Calculated properties

Pt5In in C2/m, (100) surface, 9.2 Å film | HSE06 (remark: doubtful: it includes the strain energy of another functional's geometry) | surface energy γ 1.46 J/m^2
Ir7Rh2 intermetallic in P-31m, (11-20) facet, 7.0 Å film | PET-MAD-S 1.6 (machine-learned potential) | surface energy γ 2.79 J/m^2